DFT results

r2SCAN meta-GGA predicts that the (101) LaAuO surface (P4/nmm, No. 129) (7.0 Å thick) has an electron affinity of 2.86 eV. HSE06 hybrid DFT predicts that a thin (11-20)-oriented layer of ScTlGeCl6 (roughly 10 angstroms thick, using the ordered phase's crystallographic axes, outermost chlorine atoms replaced by iodine) has an electron affinity of 3.11 eV. HISS+SOC gives the (010) double perovskite MgLa2ZrO6 surface (5.8 Å thick) an electron affinity of 1.53 eV. r2SCAN meta-GGA gives the (100) Mg2HgZnS4 surface (I-42m, No. 121) (8.5 Å thick) an electron affinity of 4.17 eV. r2SCAN+D3(BJ)-ATM predicts that a sheet of Hf4ZrSe10 (C2/m) (2 layers) has an electron affinity of 5.03 eV. DFT-LDA gives a freestanding sheet of CdMn2Br6 (C2/m, No. 12) (2L) an electron affinity of 4.46 eV. HSE06 hybrid DFT predicts that the (100) surface of GaAl2PAs2 (Immm) (3.6 Å film) (remark: doubtful: this k-mesh is coarse for a metal) has an electron affinity of 4.46 eV. HSE03 predicts that the (100) GaAlBAs3 surface (Imm2, No. 44) (11.3 Å thick) has an electron affinity of 4.58 eV.